compound & case & method & result \\
\hline
third transition state in the aqueous cleavage of the Hf-O bond of Hf(OH)3-OHf(OH)3 (a cluster model of HfO2) by HO2⁻ (keeping its O-O bond) & 3 further explicit waters, etchant at 1 mol/L, a path on which the metal first binds the new group; at this point: H transfer & B3LYP-D4/C-PCM & Hf–O_LG distance (LG: leaving group) 2.213 Å; imaginary frequency (absolute value) 348 cm⁻¹ \\
homogeneous gas reaction in which Hf(CH$_3$O)$_4$ and Zn(C$_2$H$_5$)$_2$ swap ligands to yield Hf(C$_2$H$_5$)(CH$_3$O)$_3$ and Zn(C$_2$H$_5$)(CH$_3$O) & - & ωB97X-D3(BJ) & bond length r(Hf–O) (reactant 1, reacting bond) 1.93 Å; Mayer bond order of the first reactant's reacting hafnium–oxygen bond 0.98; Hf partial charge in the first reactant (Hirshfeld scheme) 0.88 e; length of the zinc–carbon bond that reacts in the second reactant 1.96 Å; Mayer bond order in reactant 2 of the Zn–C bond involved in the reaction 0.97; Hirshfeld partial charge on the Zn atom of the second reactant 0.48 e \\